Formula  Space group  System  Theory  Length of the most stretched Al–O bond at 17.5% shear strain [angstrom]
rhombohedral Al2O3  R-3c  corundum-type structure, in shear on (0001) along [-1100], other stresses relaxed  r2SCAN  2.270